First-principles data

atomic H adsorbed on Al-terminated Al3Ta(110) precovered with 8.6 O per nm², 1.4 nm² cell / rev-vdW-DF2 (remark: the layer rearranges into a lower form than its reference; an adsorbed state may be short-lived; the layer has a lower arrangement that the search missed; the search may have missed a lower arrangement of the layer) / minimum adsorbate–surface H–Ta distance 1.87 Å / minimum adsorbate–surface H–Al distance 1.98 Å